Computed values

## one layer of pseudomorphic Zn on Cu(111)
r2SCAN+rVV10 results
remark: the added element's arrangement is assumed
d-band center ε$_d$ (top-layer Zn, vs. E$_F$): -7.65 eV